When 121Sb Mössbauer spectroscopy of La2 Rh4 Sb3 Ti1 in #115 is calculated with DFT (r2SCAN), the average Mössbauer isomer shift (IS) referenced to InSb is 2.38 mm/s.

When Be13 Er1 in #226 is calculated with DFT (r2SCAN), the unscreened Drude plasma frequency ħω_p is 4.25 eV, the lowest plasmon energy ħω_pl is 17.81 eV, the total solar absorptance of an opaque surface is 46 %, the T$_{vis}$ of a 10 nm film is 27 % and the mean interband ε″ (800–2500 nm) is 18.